First-principles data

* Pb2I3Br in P-3m1, no. 164, on the lattice of Ba2I3Br: MN12-SX calculated bandgap energy 2.0 eV